Calculated properties

[PBEsol] Sc2O2Se (I4/mmm), at 6 GPa: calculated bandgap = 1.20 eV
[SCAN] Hf5SnN6 (C2/m), +2.4% biaxial strain in the (010) plane: calculated bandgap = 0.00 eV
[LDA] V4GaTe8 (F-43m): calculated bandgap = 0.00 eV
[PBEsol] ordered Ge0.25Si0.75O2 (P-4): calculated bandgap = 5.21 eV
[GW (G₀W₀@LDA)] NaCl-type BaS: calculated bandgap = 3.50 eV [measured: band gap 3.81 eV (NaCl type, single crystal, 2 K, indirect, X conduction band to Gamma valence band)]
[PBE] Y4P2Te3 (P-43m) (remark: doubtful: the gap is so narrow that the bands may be crossed or inverted): calculated bandgap = 0.13 eV
[HSE06@PBE] InAlSb2 (P-4m2), at 2 GPa: calculated bandgap = 1.31 eV
[HSE03] wurtzite AlN (P63mc): calculated bandgap = 5.30 eV [measured: band gap 6.2 eV (2H, 300 K)]
[HSE06@PBE] InGaO3 (R32), R3 order with 75% unlike pairs: calculated bandgap = 2.88 eV [measured: InGaO3 (β-Ga2O3 type, C2/m): band gap 3.3 eV (approximate)]
[optB86b-vdW] TaC (F-43m): calculated bandgap = 0.00 eV
[HSE06] BiScO3 (R3c): calculated bandgap = 4.24 eV
[PBE+D3] ordered In0.5Ga0.5S (P-6m2), +2.25% biaxial strain in the (0001) plane, other dimensions held: calculated bandgap = 0.70 eV
[PBE] Fe6GaBi (P-6m2), spins ferromagnetic: calculated bandgap = 0.00 eV
[PBEsol] Be12Ta (I4/mmm), +1.5% biaxial strain in the (100) plane: calculated bandgap = 0.00 eV [measured: unstrained Be12Ta (I4/mmm): band gap 0 eV (metallic, no gap)]
[PBEsol] TiNbCo4Al2 (Pmm2): calculated bandgap = 0.00 eV
[HSE06@PBE] Pb3S2Se (I4/mmm), +0.5% biaxial strain in the (001) plane: calculated bandgap = 0.57 eV
[PBEsol] TaB2 (P63/mmc): calculated bandgap = 0.00 eV [measured: TaB2 (P6/mmm): band gap 0 eV (metallic, no gap)]
[vdW-DF-cx] cubic HfO2 (Fm-3m), at 9 GPa: calculated bandgap = 3.87 eV [measured: HfO2 (phase not stated) at ambient pressure: band gap 5.6 eV]
[rVV10] V4Au5 (I4/mmm): calculated bandgap = 0.00 eV
[PBE] SrTiO3 (Amm2), on the lattice of BaTiO3: calculated bandgap = 2.41 eV [measured: unstrained SrTiO3 (perovskite): band gap 3.2 eV (approximate value)]
[HSE06@PBE] InBN2 (Pmmn): calculated bandgap = 1.72 eV
[HSE06@PBE] K3Ta2NbO9 (P4/mmm): calculated bandgap = 3.49 eV
[HSE06] BiYO2Te (I4mm): calculated bandgap = 1.65 eV
[HSE06@PBE] Ba3SrZr2O8 (Amm2), +3% uniaxial strain along [001]: calculated bandgap = 5.16 eV